ωB97M-V/C-PCM//B3LYP-D4 predicts that the aqueous cleavage of the Si-Si bond of SiH2(OH)-SiH2PH2 (a cluster model of phosphorus-doped silicon) by OH⁻ (plus 3 explicit H2O, etchant conc. 1 M, proceeding associatively) (remark: this method missed its lab check; in ωB97M-V/SMD it lies below a neighboring minimum, so is no barrier from that side) has a G$_{rel}$ of the second TS (Si–Si bond rupture, 25 °C, zero at the isolated reactants) of 0.9 kJ mol⁻¹.

r2SCAN+rVV10 predicts that GaN:Zn,O (rock salt, Zn cation fraction 2.08%, O anion fraction 2.08%) (unstressed, disorder represented by a single Ga$_{47}$ZnN$_{47}$O quasirandom cell) has a cell volume normalized per cation site of 18.68 Å^3.

RPBE//rev-vdW-DF2 predicts that C2H2 adsorbed on Rh(111) precovered with 4.0 N per nm² (1.01 nm² cell) (remark: the same calculation in rev-vdW-DF2 missed its lab check on clean surfaces) has an adsorption energy (negative values indicate binding) of -1.83 eV and a ΔΔE_ads vs. clean surface (positive = weaker binding) of 0.26 eV.

transition-state theory on rev-vdW-DF2//r2SCAN+rVV10 gives RuO4 adsorbed on a full inhibitor layer of methanesulfonic acid (bound by MeSO3H → CH3SO3* + ½ H2; 5.7 per nm²) on clean Ru(0001) surface (in-plane cell area 1.57 nm²) (remark: not checked against measurements; each molecule is taken to wait as the bound ion; the adsorbed precursor is ionized, so this holds only at about one per cell; with estimated vibrations) an activation energy for molecular desorption from the Arrhenius equation at 250 °C of 1.40 eV, a log10 of the rate constant for non-dissociative desorption in s⁻¹ at 150 °C of -1.3, a log10 of the rate constant for non-dissociative desorption in s⁻¹ at 250 °C of 1.9 and a log10 of the rate constant for non-dissociative desorption in s⁻¹ at 350 °C of 4.0.

r2SCAN on r2SCAN+rVV10 geometries predicts that the reaction P=O + HF → P(F)-OH of one molecule with one P=O bond in borophosphosilicate glass with three B and two P to 14 Si (modelled as Si28B6P4O75) (at one 1.46 Å bond picked for a low transition state and for a low product, with the attacked P bonded to 4 O, and the double bond's O to 1 P) (remark: barely checked against measurements; the glass is a bond-switching model; other bonds change too; probably about 0.2 eV too low, to judge by coupled cluster on molecules; the highest of 2 saddles) has a TS energy (relative to the isolated molecule and bare glass) of 0.14 eV and a ΔE‡ relative to the molecule's lowest minimum beside the bond of 0.53 eV.

r2SCAN meta-GGA gives an O atom (bonded to 1 Ga and 3 Zn; 3.18 Å from the defect) at interstitial H (charge -1; as H on metal; nearest metals Zn at 1.6 Å, Ga at 2.2 Å, Ga at 2.4 Å, Ga at 2.9 Å and Ga at 3.0 Å) in amorphous Ga-Zn oxide (Ga:Zn = 1:1) (remark: not checked against measurements; a learned potential made the glass; usually not the lowest form at this charge; without the cell's charged background, about 0.2 eV higher per unit of positive charge; with the core hole its sign may differ) an initial-state oxygen 1s core-electron binding energy minus its mean value in the film without defects of 0.47 eV and a ΔE$_{B}$(O 1s, initial state) with respect to the same site in the defect-free cell of 0.11 eV.

HSE06 hybrid DFT gives missing O atom with H added, near the boundary of amorphous Al$_{2}$O$_{3}$ on amorphous InGa$_{3}$Zn$_{2}$O$_{8}$ (a-InGa$_{3}$Zn$_{2}$O$_{8}$ side of interface 1, d = 1.1 Å) (remark: one site in one model; a lower structure may be missing; the passivant doesn't stay bonded at the defect; includes a wider rearrangement of the stack; an unsure charge correction; not checked against measurements) a binding energy of H relative to a free H atom (positive if bound), Fermi level at the VBM of amorphous InGa$_{3}$Zn$_{2}$O$_{8}$ of 5.88 eV, a detachment energy of hydrogen as a free atom when the Fermi level lies at midgap of amorphous InGa$_{3}$Zn$_{2}$O$_{8}$ of 4.45 eV and an energy released on binding a free H atom, with the Fermi level at the conduction-band minimum of amorphous InGa$_{3}$Zn$_{2}$O$_{8}$ of 3.02 eV.

r2SCAN+rVV10 predicts that a free-standing (010) film of 6 cation layers cut from monoclinic (P21/c) Hf0.5Zr0.5O2 (Hf and Zr in alternate planes, at +1.5% biaxial strain, bare) (remark: not checked against measurements) has a cation layer 1 effective coordination number (layers numbered from the surface, mean of top and bottom) of 5.25, a cation layer 2 effective coordination number (layers numbered from the surface, mean of top and bottom) of 6.5 and a cation layer 3 effective coordination number (layers numbered from the surface, mean of top and bottom) of 6.5.

LAK ΔSCF on r2SCAN geometries gives an In atom (with a share of the trapped electrons; neighbours O at 2.16, 2.21 and 2.46 Å; nearest metal Ga at 3.00 Å; 1.43 Å from the defect) at an O vacancy (charge 0; the missing O was bonded to 3 In and 1 Ga; nearest metals In at 1.4 Å, Ga at 2.1 Å, In at 2.3 Å, In at 2.6 Å and Zn at 3.3 Å) in amorphous In-Ga-Zn oxide (In:Ga:Zn = 3:2:1) (remark: not checked against measurements; a learned potential made the glass; it may ionize in a larger cell) a XPS chemical shift ΔE$_{b}$ of the In 3d level relative to its mean in the defect-free film of -0.36 eV.

ωB97X-D3(BJ) predicts that gaseous Co(O)H2 (name: dihydridooxocobalt) (remark: a species has a lower, rearranged form; the neutral has a lower form) has a mode 1 harmonic frequency (6 modes sorted low to high) of 502 cm-1, a mode 2 harmonic frequency (6 modes sorted low to high) of 546 cm-1, a mode 3 harmonic frequency (6 modes sorted low to high) of 634 cm-1, a mode 4 harmonic frequency (6 modes sorted low to high) of 1062 cm-1, a mode 5 harmonic frequency (6 modes sorted low to high) of 2135 cm-1 and a mode 6 harmonic frequency (6 modes sorted low to high) of 2136 cm-1.

HSE06 at r2SCAN's lattice gives the H-C pair (H$_\text{i}$–C$_\text{O}$) in monoclinic HfO$_{2}$ (charge +3, at a 3-fold site of O, C1 symmetry, local vibrational mode: the 3rd highest of 5, a bend or wag of H across its bond to C) a vibrational frequency in the harmonic approximation of 1180 cm-1.

scalar-relativistic CCSD(T) gives an isolated pair of neutral Ca and Ir atoms (lowest electronic state found, classical scattering by the repulsive part of the potential, by centre-of-mass energy) (remark: not checked against measurements) a momentum-transfer cross section at 100 eV of 4.13 Å² and a momentum-transfer cross section at 300 eV of 2.66 Å².